Formula  Symmetry  System  Method  Remark  Ionisation energy [eV]
(010) Cs2Li3Br5 surface  No. 12  film 6.5 angstroms in thickness  hybrid DFT (HSE06)  -  6.39
IrPTe  P213  (001) surface, 6.0 Å film  DFT (PBEsol)  -  4.92
(010) KNaC2 surface  No. 62  film 10.9 angstroms in thickness  DFT (r2SCAN)  -  4.83
(110) K2Pd2CoS4 surface  No. 69  film 10.5 angstroms in thickness  DFT (r2SCAN)  -  4.29
AgF  P63/mmc  (10-10) surface, 5.3 Å film  DFT (r2SCAN)  doubtful: the cell's symmetry or starting geometry may have kept it from a lower structure  5.79
(100) YCuSTe surface  No. 14  film 12.4 angstroms in thickness  hybrid DFT (HSE06)  -  4.74
(110) KBaHgSb surface  No. 216  film 11.6 angstroms in thickness  N12-SX  -  2.98
(100) InGaAl2P4 surface  No. 121  film 11.1 angstroms in thickness  r2SCAN+rVV10  -  5.60
Hf2Pt2S3Se5  No. 8  two-dimensional structure, number of layers: 1  MGGAC  doubtful  6.26
Li3AcBi2  P-3m1  (11-20) surface, 7.1 Å film  DFT (r2SCAN)  -  3.99
(010) CdGa4Bi4S surface  No. 160  film 8.9 angstroms in thickness  HISS  -  4.80
LaY4As5  C2/m  (100) surface, 11.9 Å film  DFT (r2SCAN)  -  4.03